Simulation summary

Q: What does transition-state theory on rev-vdW-DF2//r²SCAN+rVV10 give for the reaction [C8H11O2Si]* + Mo(CO)6 → [C8H11O2Si]Mo(CO)5* + CO at a full inhibitor layer of trimethoxy(phenyl)silane (bound by SiPh(OMe)3 + H* → SiC8H11O2* + CH4O; 1.8 per nm²) on amorphous Al2O3 with 7.2 OH per nm² (1.11 nm² cell, gas at 10 Pa) (remark: not checked against measurements; one patch of a glass that a learned potential made; the slab has a lower form; with estimated vibrations)?
A: The log10 of the net rate per site in s⁻¹, ignoring competing reactions (150 °C) is -11.1, the log10 of the net rate per site in s⁻¹, ignoring competing reactions (250 °C) is -8.9 and the log10 of the net rate per site in s⁻¹, ignoring competing reactions (350 °C) is -7.4.

Task: estimate the transition-state theory on r²SCAN+rVV10 result for the reaction [C4H7O]* + MoO2Cl2 → Cl* + [C4H7O]MoO2Cl* at a full inhibitor layer of butanal (bound by butanal → C4H7O* + ½ H2; 3.8 per nm²) on bare Ru(0001) (1.57 nm² cell, gas at 10 Pa) (remark: not checked against measurements; from a constrained structure, not a true saddle; with estimated vibrations).
Answer: log10 of the reverse rate constant in s⁻¹ (400 °C) 11.8

Task: estimate the optB88-vdW//r²SCAN+rVV10 result for the reaction Ru(chd)(CO)2* + H2 → Ru(chd)(CO)(H2)* + CO on TiN(111), with a full layer of O in the places of the next N, and H on one O in three, carrying the product of Ru(chd)(CO)3 → Ru(chd)(CO)2* + CO (0.93 nm² cell) (remark: not checked against measurements; the ligand could probably leave far faster unaided; the saddle may be that of another motion).
Answer: activation barrier (from the adsorbed state) 1.61 eV, transition-state energy (relative to the separated reactants) 1.46 eV and largest barrier from a minimum on the path itself 1.55 eV

Task: estimate the transition-state theory on HSE06-D3(BJ)//r²SCAN+rVV10 result for TiCl4 adsorbed on a full inhibitor layer of acetylacetone (enol) (bound by Hacac + OH* → C5H7O2* + H2O; 2.0 per nm²), less one molecule per cell, on amorphous TiO2 with 4.1 OH per nm² (1.46 nm² cell) (remark: not checked against measurements; a better pose may have been missed; one patch of a glass that a learned potential made; with estimated vibrations).
Answer: Arrhenius activation energy of molecular desorption (250 °C) 1.23 eV, log10 of the rate constant of molecular desorption in s⁻¹ (150 °C) 2.6, log10 of the rate constant of molecular desorption in s⁻¹ (250 °C) 5.4 and log10 of the rate constant of molecular desorption in s⁻¹ (350 °C) 7.3

Q: What does ωB97M-V//r²SCAN+rVV10 give for the reaction O-[C3H9Si]* + Cu(dmap)2 → O-Cu(dmap)* + [C3H9Si]dmap (Cu(dmap)2 = bis(1-dimethylamino-2-propoxo)copper) at a full inhibitor layer of (dimethylamino)trimethylsilane (bound by SiMe3(NMe2) + H* → SiC3H9* + C2H7N; 2.8 per nm²), less one molecule per cell, on amorphous SiO₂ with 4.1 OH/nm² (1.45 nm² cell) (remark: not checked against measurements; an unconfirmed saddle; one patch of a glass that a learned potential made; the slab has a lower form)?
A: The transition-state energy (relative to the separated reactants) is 0.64 eV and the activation barrier (from the adsorbed state) is 1.89 eV.

Q: What does rev-vdW-DF2//r²SCAN+rVV10 give for the reaction MoCl5 → MoCl4* + Cl* at a full inhibitor layer of FC6H4NH2 (bound by FC6H4NH2 → C6H5NF* + ½ H2; 2.7 per nm²), less one molecule per cell, on bare tungsten(110) (1.48 nm² cell) (remark: not checked against measurements; the inhibitors move aside, over an unknown barrier)?
A: The transition-state energy (relative to the separated reactants) is -4.35 eV, the activation barrier (from the adsorbed state) is 0.29 eV, the shift of the transition-state energy by the inhibitor (inhibited less uninhibited surface, each at its best site) is 1.79 eV and the reaction energy (from the separated reactants to the adsorbed products) is -5.61 eV.

Q: What does transition-state theory on optB88-vdW//r²SCAN+rVV10 give for the reaction C4H9S* + H2 → BuSH + H* at a full inhibitor layer of butanethiol (bound by BuSH → C4H9S* + ½ H2; 5.4 per nm²) on bare platinum(111) (1.67 nm² cell, gas at 10 Pa) (remark: r2SCAN+rVV10 missed its lab check on layers' densities and losses; a lower path may exist; the loss may only thin the layer; the reference surface relaxed to a lower form)?
A: The log10 of the net rate per site in s⁻¹, ignoring competing reactions (150 °C) is -6.7, the log10 of the net rate per site in s⁻¹, ignoring competing reactions (250 °C) is -4.8, the log10 of the net rate per site in s⁻¹, ignoring competing reactions (350 °C) is -3.5 and the log10 of the net rate per site in s⁻¹, ignoring competing reactions (450 °C) is -2.5.

Task: estimate the r²SCAN+rVV10 result for the reaction Co(C5H5)(CO)* + H2 → Co(C5H5)(CO)(H2) (which leaves the surface, with the co-reactant's H-H bond parted) on amorphous Si3N4 with 4.3 NH2 and 4.3 NH per nm², carrying the product of CoCp(CO)2 → Co(C5H5)(CO)* + CO (1.16 nm² cell) (remark: not checked against measurements; a structure isn't fully relaxed; its edge-sharing tetrahedra may be unusually reactive; one patch of a glass that a learned potential made; the precursor's own reaction is doubtful; the slab has a lower form).
Answer: reaction energy (from the separated reactants to the adsorbed products) -0.25 eV, reaction energy (from the separated reactants to the separated products) 0.30 eV and desorption energy of the gaseous product 0.55 eV

Task: estimate the transition-state theory on ωB97M-V//r²SCAN+rVV10 result for the reaction Hf(NMe2)4 → HfC8H24N4(H)* (in which the surface's O-H bond parts, with what it took from the surface in brackets; Hf(NMe2)4 = tetrakis(dimethylamido)hafnium) at a full inhibitor layer of p-toluidine (bound by toluidine + OH* → C7H8N* + H2O; 4.2 per nm²) on amorphous HfO₂ with 6.7 OH/nm² (1.19 nm² cell, gas at 10 Pa) (remark: not checked against measurements; a higher saddle may lie on the way; a product has no bond to the surface, and might desorb; one patch of a glass that a learned potential made; other bonds change too; with estimated vibrations).
Answer: log10 of the reverse rate constant in s⁻¹ (250 °C) -0.6

Task: estimate the transition-state theory on optB88-vdW//r²SCAN+rVV10 result for the reaction SiH3(NSi2H6) → SiH2(NSi2H6)* + H* at a full inhibitor layer of aniline (bound by aniline → C6H6N* + ½ H2; 5.4 per nm²), less one molecule per cell, on bare copper(111) (1.48 nm² cell, gas at 10 Pa) (remark: not checked against measurements; an unconfirmed saddle; assumes that the H is carried off; the top may be a constrained point on the way into the layer; with estimated vibrations).
Answer: log10 of the net rate per site in s⁻¹, ignoring competing reactions (150 °C) -7.0, log10 of the net rate per site in s⁻¹, ignoring competing reactions (250 °C) -6.1 and log10 of the net rate per site in s⁻¹, ignoring competing reactions (350 °C) -5.4

Task: estimate the HSE06-D3(BJ)//r²SCAN+rVV10 with a ωB97M-V cluster correction result for the reaction Ge-H* + MoO2Cl2 → Ge-Cl* + MoHO2Cl on H-passivated Ge(100)-2×1 with each dimer atom bonded to one H (1.28 nm² cell) (remark: r2SCAN+rVV10 missed its lab check on barriers).
Answer: transition-state energy (relative to the separated reactants) 0.30 eV

Q: What does r²SCAN+rVV10 give for H2 adsorbed on a full inhibitor layer of acetic acid (bound by AcOH + OH* → C2H3O2* + H2O; 4.1 per nm²) on amorphous MoO₃ with 4.1 OH/nm² (model of the native oxide on Mo) (1.46 nm² cell) (remark: one patch of a glass that a learned potential made; the reference surface relaxed to a lower form)?
A: The change in the cell's dipole moment on adsorption (positive if its positive end points outward) is -0.03 e Å, the zero-point correction to the adsorption energy is 0.05 eV and the harmonic entropy of adsorption (250 °C, 1 bar) is -70 J/(mol K).

Task: estimate the r²SCAN+rVV10 result for the reaction Ru(EtCp)2 → C14H17Ru* + H* (by C-H scission; Ru(EtCp)2 = bis(ethylcyclopentadienyl)ruthenium) at a full inhibitor layer of acetic acid (bound by AcOH + OH* → C2H3O2* + H2O; 3.8 per nm²) on model Ru native oxide: disordered RuO₂ overlayer on Ru(0001), 3.8 OH per nm² (1.57 nm² cell) (remark: an unconfirmed saddle; one patch of a glass that a learned potential made).
Answer: reacting H-O distance at the transition state 1.04 Å, reacting C-H distance at the transition state 1.73 Å and reacting C-Ru distance at the transition state 4.74 Å

Q: What does transition-state theory on HSE06-D3(BJ)//r²SCAN+rVV10 give for the reaction MoOCl4 → MoOCl3* + Cl* (opening one of the surface's Si-Ge bonds) on H-terminated Si₀.₅Ge₀.₅(100)-(2×1) (one H per dimer atom) (1.22 nm² cell, gas at 10 Pa) (remark: r2SCAN+rVV10 missed its lab check on sticking probabilities; a lower path may exist; a spin crossing wasn't calculated; a structure isn't fully relaxed; an electron probably moves on adsorption; its electronic state is in doubt; one random arrangement of the alloy; other bonds change too; with estimated vibrations)?
A: The log10 of the rate constant of the reaction from the adsorbed state in s⁻¹ (250 °C) is 4.5.

Q: What does transition-state theory on r²SCAN+rVV10 give for the reaction [C6H5N]H* + MoO2Cl2 → [C6H5N]MoO2Cl* + HCl at a full inhibitor layer of aniline (bound by aniline → C6H6N* + ½ H2; 3.9 per nm²) on bare TaN(100) (cubic, distorted) (1.54 nm² cell, gas at 10 Pa) (remark: not checked against measurements; from a constrained structure, not a true saddle; its electronic state is in doubt; the adsorbed precursor is ionized, so this holds only at about one per cell; the ideal slab's distortion is peculiar to this cell; with estimated vibrations)?
A: The log10 of the net rate per site in s⁻¹, ignoring competing reactions (250 °C) is -16.1, the log10 of the net rate per site in s⁻¹, ignoring competing reactions (400 °C) is -12.5 and the log10 of the net rate per site in s⁻¹, ignoring competing reactions (550 °C) is -10.7.

Q: What does ωB97M-V//r²SCAN+rVV10 give for MoO2Cl2 adsorbed on hydroxylated rutile SnO₂(110), with 4.7 terminal OH and 4.7 bridging OH per nm² (1.29 nm² cell) (remark: not checked against measurements; sensitive to the slab's thickness)?
A: The molecular adsorption energy (negative if bound) is -1.08 eV.